| Formula | Space group | Case | Theory | Remark | Result |
|---|---|---|---|---|---|
| CO adsorbed on amorphous Al2O3 with 7.2 OH per nm² | - | coverage 0.90 per nm², intact | r2SCAN+rVV10 | not checked against measurements; one small patch, and a learned potential made the glass; the surface is metastable, as it has a lower form | adsorption energy (negative if bound) -0.40 eV |
| wz-GaN:Mg,Nb with 16.7% Mg and 8.33% Nb as percentages of all cation sites | - | stress-free, one quasi-random Ga36Mg8Nb4N48 cell, single domain | hybrid DFT (HSE06) | the same calculation in r2SCAN+rVV10 missed its lab check | piezoelectric constant d33 4.5 pm/V; piezoelectric constant d31 -1.9 pm/V; piezoelectric constant d15 -2.9 pm/V; piezoelectric constant d33,f of a clamped film (along c) 3.28 pm/V |
| gas-phase reaction Mo(NtBu)2Et2 → Mo(NtBu)2HEt + C2H4 | - | - | ωB97M-V//PBE0-D3(BJ) | not checked against measurements | reaction enthalpy at 298 K 105.6 kJ/mol; Gibbs energy of reaction at 298 K and 1 bar 60 kJ/mol; Gibbs energy of reaction at 500 K and 1 bar 28 kJ/mol; Gibbs energy of reaction at 700 K and 1 bar -4 kJ/mol |
| Cl_O defect in a-In-Ga-O (In/Ga = 1/5) | - | at an O site originally bonded to Ga at 1.89 Å, Ga at 1.93 Å, Ga at 2.06 Å, Ga at 2.28 Å | hybrid DFT (HSE06) | a learned potential made the glass; not checked against measurements; one site in one model; includes a lasting rearrangement of the glass; a lower form of another sort isn't counted | reaction energy of filling the O vacancy (negative if favourable) (from ½Cl2, charge 0 when empty and +1 when filled, Fermi level at the conduction band minimum) -1.79 eV; reaction energy of filling the O vacancy (negative if favourable) (from ½Cl2, charge +2 when empty and +1 when filled, Fermi level at the conduction band minimum) -1.50 eV |
| V3B4 | Immm | (100) top surface, current in that plane and perpendicular to [010], single crystal with fully diffuse surfaces | r2SCAN + a Boltzmann size-effect model | not checked against measurements; its bulk resistivity comes from a calculation that missed its lab check | square-wire resistivity at 295 K (5 nm wide) 29.3 μΩ cm; square-wire resistivity at 295 K (10 nm wide) 19.8 μΩ cm; square-wire resistivity at 295 K (20 nm wide) 15.0 μΩ cm |
| ZrCp(NMe2)3 adsorbed on hydroxylated wurtzite ZnO(10-10), with 3.0 terminal OH, 3.0 bridging OH and 3.0 H2O per nm² | - | coverage 0.75 per nm², reacted: ZrC11H24N3 (with H from the surface, on O) | r2SCAN+rVV10 | not checked against measurements; other products may be lower | reactive adsorption energy from the gas (negative if exothermic) -1.74 eV |
| gaseous As(NH2)⁺ | - | doublet, cation of: amidoarsenic | ωB97X-D3(BJ) | - | As-N distance 1.719 Å |
| cyclo[CCCHCHCH](a) → CHCHCCCH(a) step on a CoSi(100) slab with mixed Co–Si termination | - | - | RPBE//rev-vdW-DF2 | not checked against measurements | reaction energy (each species adsorbed separately) 0.04 eV |
| zinc-blende SiGe | F-43m | Cd on Si's site, an ordered alloy, net spin 1 μB at charge -1 and 0 μB at charge -2 | hybrid DFT (HSE06) | such energies were too low in their lab check | vertical emission energy if radiative (electron capture at charge -1) 0.39 eV; vertical photoionization energy (electron release from charge -2) 0.63 eV; vertical emission energy if radiative (hole capture at charge -2) 0.46 eV; vertical photoionization energy (hole release from charge -1) 0.70 eV |
| NiCl2 (10-14) with one NiCl2 unit added | - | added Ni atom (originally bonded to 4 Cl) carrying 1 CH3 (the surface has 1 Cl fewer), 1.44 nm² cell | r2SCAN+rVV10 | another spin state is close in energy | Bader charge of the Ni atom 0.73 e; total Bader charge of the ligands -0.09 e; outward displacement of the Ni atom 0.06 Å; length of the Ni atom's shortest bond to the surface 2.17 Å; number of the Ni atom's remaining bonds to the surface 3 |
| Pt cluster with 5 atoms on Cu(111) | - | lowest heaped or upright form | r2SCAN+rVV10 | - | shortest Pt-Pt distance within the cluster 2.62 Å; shortest distance to a surface Cu atom 2.45 Å; net Bader charge on the cluster -1.13 e; net Hirshfeld spin moment on the cluster 0.0 μB; adhesion energy against the free cluster frozen in this shape (positive if bound) 10.48 eV |
| Si2Br6 in solid form | - | molecular crystal, space group C2/m, 1 formula unit per primitive cell | PBE0-D4//rev-vdW-DF2 | the same calculation in rev-vdW-DF2 missed its lab check on differences between like compounds | static sublimation energy (no vibrations) 94.8 kJ/mol; sublimation enthalpy at 298 K 89.8 kJ/mol; D4 dispersion part of the static sublimation energy 104.8 kJ/mol |
| amorphous In-Ga oxide (In:Ga = 1:1) | - | O atom (bonded to 3 In at 2.01 to 2.21 Å), defect-free, quenched sample 4 | LAK on r2SCAN geometries | such values missed their lab check; a learned potential made the glass | quadrupole coupling C_Q of ¹⁷O 5.32 MHz |
| Al3Y | P63/mmc | jump of one host Al atom into a neighboring Al vacancy, 2.74 Å jump with fractional vector -0.43, -0.43, 0 | RPBE | not checked against measurements | energy barrier 0.47 eV |
| LaAlO3 with the perovskite structure | - | (111) film at -2% biaxial strain, space group C2/m, pseudocubic axes a ≤ b ≤ c, single domain at 0 K and fixed strain | r2SCAN+rVV10 with PBEsol's Born charges and ε∞ | not checked against measurements; its symmetry isn't settled | permittivity between fields of ±1 MV/cm (normal to the film) 25.3; polarization induced by 1 MV/cm (normal to the film) 2.15 μC/cm²; energy density stored at 1 MV/cm (normal to the film) 1.07 J/cm³ |
| three-step RhH(PF3)4/SiHCl3/H2 thermal ALD process for RhSi on Si-terminated RhSi(011) (MnP type, b < a < c setting) | - | doses: 10 Pa for 2 s then 100 Pa for 10 s then 100 Pa for 10 s, with 5 s purges | a mean-field microkinetic model on r2SCAN+rVV10//rev-vdW-DF2 (worse than guessing on published processes) | this model missed its lab check; growth from the precursor alone may be false; self-limited growth, with solid Rh2P favoured | net Rh growth per cycle (400 °C) 0.23 atoms/nm²; net Si growth per cycle (400 °C) 0.22 atoms/nm² |